DFT results

- Cu5 Rh1 (space group Cmmm): HSE12s mean density of states in a window of roughly ±0.2 eV centred on E_F 0.259 states/eV per atom, G_H 46.29 GPa, polycrystalline Young's modulus (Hill) 124.9 GPa, ν_H 0.349, longitudinal wave velocity of the polycrystalline aggregate 4.608 km s⁻¹, transverse acoustic velocity v_T in polycrystalline form 2.218 km s⁻¹
- CoPtGeSi (space group Pmc21): rMS-RPBEl mean density of states in a window of roughly ±0.2 eV centred on E_F 0.194 states/eV per atom
- Ru1 Ti2 (space group P-3m1): PBEsol mean density of states in a window of roughly ±0.2 eV centred on E_F 1.032 states/eV per atom, electron spin polarization in an energy window around E_F -2.96 %, maximum local spin moment 0.749 Bohr magnetons, Drude plasma energy ħω_p averaged over directions 3.889 eV, unscreened plasma energy in the basal plane 4.030 eV, c-axis Drude plasma frequency 3.590 eV
- Al3 Co2 Ni1 (space group P4/mmm): rVV10 mean density of states in a window of roughly ±0.2 eV centred on E_F 0.598 states/eV per atom
- Al2At3 (space group I41/amd): PBEsol (remark: doubtful: the k-mesh, or the interpolation on it, may be too coarse) mean density of states in a window of roughly ±0.2 eV centred on E_F 0.389 states/eV per atom
- Mo1 Pt2 (space group Immm), -3% strain along [010], no Poisson relaxation: r2SCAN mean density of states in a window of roughly ±0.2 eV centred on E_F 0.575 states/eV per atom, average electron speed at the Fermi level 5.523 10⁵ m/s, E_strain 19.49 meV atom⁻¹, longitudinal stress in uniaxial tension (+) or compression (−) -14.28 GPa
- Ba2SrIn (space group P4/mmm): HISS+SOC mean density of states in a window of roughly ±0.2 eV centred on E_F 0.598 states/eV per atom, average electron speed at the Fermi level 3.796 10⁵ m/s
- Ag1 Cu2 Mo1 (space group Pmm2): r2SCAN mean density of states in a window of roughly ±0.2 eV centred on E_F 0.708 states/eV per atom, average electron speed at the Fermi level 3.080 10⁵ m/s, Drude plasma energy ħω_p averaged over directions 4.261 eV, orientationally averaged ρλ figure of merit 12.28 10⁻¹⁶ Ω m²